First-principles data

With PBEsol, we obtain for a film with its surfaces parallel to the (110) planes of NaBi (about 12 Å thick ({100} on the underlying cubic axes), with Ag for the outermost Na) (remark: doubtful) a density of states within about 0.2 eV of the Fermi level of 0.544 states/eV per atom. With AM05, we obtain for AuCu2Sn (space group Cmcm) a density of states within about 0.2 eV of the Fermi level of 0.272 states/eV per atom. Calculations on a WNbO4(010) slab (space group Cmmm) (3.5 Å film) with PBE yield a density of states within about 0.2 eV of the Fermi level of 0.526 states/eV per atom. With PBE, we obtain for a C54 titanium disilicide(100) slab (5.9 Å film) a density of states within about 0.2 eV of the Fermi level of 0.679 states/eV per atom.